Calculated properties

Compound; Case; Functional; Result
gaseous AsCl2(SH)⁺; doublet, cation of: dichloro(sulfanyl)arsine; ωB97X-D3(BJ); "shortest centre–ligand As–Cl bond distance 2.077 angstrom; maximum As–Cl distance (central atom to ligand) 2.087 angstrom; As–S distance 2.160 angstrom; Cl-As-Cl bond angle 109 degrees; min ∠Cl-As-S 106 degrees; largest Cl–As–S bond angle 111 degrees"
gaseous AsCl2(NEtMe)⁻; doublet, anion of: dichloro(ethylmethylamino)arsine; ωB97X-D3(BJ); "shortest centre–ligand As–Cl bond distance 2.484 angstrom; maximum As–Cl distance (central atom to ligand) 2.536 angstrom; As–N distance 1.825 angstrom; Cl-As-Cl bond angle 166 degrees; min ∠Cl-As-N 91 degrees; largest Cl–As–N bond angle 93 degrees"